r²SCAN+rVV10 predicts that AlSiSe (R$\bar{3}$m) (at 300 K) has a single-grain lattice thermal conductivity κ$_{l}$ (a axis, 100 nm grain) of 17 W/(m·K), a lattice thermal conductivity κ$_{L}$ of an individual 100 nm crystallite along the b axis of 17 W/(m·K) and a c-axis lattice thermal conductivity of a single 100 nm grain of 0.94 W/(m·K).